First-principles data

With r2SCAN meta-GGA, we obtain for an O atom (bonded to 1 In, 1 Ga and 2 Zn; 3.59 Å from the defect) at an O vacancy (charge 0; the missing O was bonded to 1 In, 2 Ga and 1 Zn; nearest metals Ga at 1.8 Å, In at 1.8 Å, Zn at 2.5 Å, Ga at 2.5 Å and Ga at 3.5 Å) in a-InGaZnO (In:Ga:Zn = 3:2:1) (remark: such values missed their lab check; a learned potential made the glass; the sign means little, as η is near 1) a ¹⁷O NMR quadrupolar coupling parameter C_Q of 1.87 MHz and an electric-field-gradient (EFG) asymmetry η of 1. Calculations on an O atom (bonded to 1 In and 3 Zn; 3.24 Å from the defect) at an O vacancy with one H 3.9 Å away (charge -1; as H on metal; the missing O was bonded to 1 In and 3 Zn; the metals nearest to the vacant site are In at 1.7 Å, Zn at 1.8 Å, In at 2.4 Å, In at 2.5 Å and Zn at 3.2 Å) in amorphous In-Zn oxide (In:Zn = 1:2) with LAK on r2SCAN geometries (remark: such values missed their lab check; a learned potential made the glass; it may ionize in a larger cell; metals trap two of the electrons, and in HSE06 such forms are almost never as stable as charge +1; includes a lasting rearrangement of the glass) yield a ¹⁷O NMR quadrupolar coupling parameter C_Q of -3.28 MHz. With LAK on r2SCAN geometries, we obtain for an O atom (bonded to 4 In; 3.09 Å from the defect) at an O vacancy (charge 0; the missing O was bonded to 3 In and 1 Zn; nearest metals In at 1.7 Å, Zn at 1.9 Å, In at 2.5 Å, In at 2.6 Å and In at 3.2 Å) in amorphous In-Ga-Zn oxide (In:Ga:Zn = 2:1:3) (remark: such values missed their lab check; a learned potential made the glass; includes a lasting rearrangement of the glass) a ¹⁷O NMR quadrupolar coupling parameter C_Q of -1.34 MHz. Calculations on an O atom (bonded to 1 In and 2 Ga; to 2 In and 2 Ga without the defect; 3.00 Å from the defect) at interstitial H (charge -1; as H on metal; nearest metals Zn at 1.6 Å, Ga at 1.8 Å, In at 3.1 Å, In at 3.3 Å and In at 3.3 Å) in a-InGaZnO (In:Ga:Zn = 3:1:1) with HSE06 on r2SCAN geometries (remark: such values missed their lab check; a learned potential made the glass; usually not the lowest form at this charge) yield a ¹⁷O NMR quadrupolar coupling parameter C_Q of 5.75 MHz. Calculations on an O atom (bonded to 2 In and 2 Ga at 1.89 to 2.34 Å) in amorphous In-Ga-Zn oxide (In:Ga:Zn = 1:2:1) (defect-free, quenched sample 6) with HSE06 on r2SCAN geometries (remark: such values missed their lab check; a learned potential made the glass) yield a ¹⁷O NMR quadrupolar coupling parameter C_Q of -2.81 MHz. Calculations on an O atom (of a hydroxyl; neighbours In at 2.10 Å (which has 5 O), In at 2.27 Å (6 O); H at 0.981 Å; 0.98 Å from the defect) at interstitial H (charge +1; as a hydroxyl; nearest metals In at 2.6 Å, In at 2.6 Å, In at 2.6 Å, In at 2.7 Å and In at 2.8 Å) in amorphous In2O3 with LAK on r2SCAN geometries (remark: such values missed their lab check; a learned potential made the glass) yield a ¹⁷O NMR quadrupolar coupling parameter C_Q of -5.69 MHz and an electric-field-gradient (EFG) asymmetry η of 0.38. With HSE06 on r2SCAN geometries, we obtain for an O atom (bonded to 3 In and 1 Ga at 2.00 to 2.31 Å) in amorphous indium-gallium oxide (2:1 In:Ga) (defect-free, quenched sample 3) (remark: such values missed their lab check; a learned potential made the glass) a ¹⁷O NMR quadrupolar coupling parameter C_Q of -1.70 MHz. With r2SCAN meta-GGA, we obtain for an O atom (bonded to 1 In and 3 Ga at 1.85 to 2.46 Å) in amorphous indium-gallium oxide (1:2 In:Ga) (defect-free, quenched sample 5) (remark: such values missed their lab check; a learned potential made the glass; the sign means little, as η is near 1) a ¹⁷O NMR quadrupolar coupling parameter C_Q of -4.19 MHz and an electric-field-gradient (EFG) asymmetry η of 0.91. With HSE06 on r2SCAN geometries, we obtain for an O atom (bonded to 1 In, 2 Ga and 1 Zn; 3.35 Å from the defect) at interstitial H (charge +1; as a hydroxyl; nearest metals Ga at 2.4 Å, Ga at 2.5 Å, In at 2.7 Å, Ga at 2.9 Å and Ga at 3.0 Å) in a-InGaZnO (In:Ga:Zn = 2:3:1) (remark: such values missed their lab check; a learned potential made the glass) a ¹⁷O NMR quadrupolar coupling parameter C_Q of 2.20 MHz. Calculations on an O atom (bonded to 2 In and 2 Zn at 1.96 to 2.30 Å) in amorphous In-Zn oxide (In:Zn = 2:1) (defect-free, quenched sample 8) with r2SCAN meta-GGA (remark: such values missed their lab check; a learned potential made the glass) yield a ¹⁷O NMR quadrupolar coupling parameter C_Q of 1.89 MHz and an electric-field-gradient (EFG) asymmetry η of 0.83. With HSE06 on r2SCAN geometries, we obtain for an O atom (bonded to 1 In and 2 Ga; to 2 In and 2 Ga without the defect; 2.61 Å from the defect) at an O vacancy (charge 0; the missing O was bonded to 3 Ga; nearest metals Ga at 2.2 Å, Ga at 2.3 Å, Ga at 2.3 Å, Zn at 2.8 Å and Ga at 3.1 Å) in amorphous In-Ga-Zn oxide (In:Ga:Zn = 1:4:1) (remark: such values missed their lab check; a learned potential made the glass; includes a lasting rearrangement of the glass) a ¹⁷O NMR quadrupolar coupling parameter C_Q of 3.92 MHz. With HSE06 on r2SCAN geometries, we obtain for an O atom (bonded to 1 Ga and 3 Zn; 2.84 Å from the defect) at an O vacancy holding one H (charge +1; as H on metal; the missing O was bonded to 2 Ga and 2 Zn; nearest metals Zn at 1.9 Å, Ga at 1.9 Å, Zn at 2.4 Å, Ga at 2.4 Å and Zn at 3.4 Å) in amorphous gallium-zinc oxide (2:1 Ga:Zn) (remark: such values missed their lab check; a learned potential made the glass) a ¹⁷O NMR quadrupolar coupling parameter C_Q of 1.82 MHz.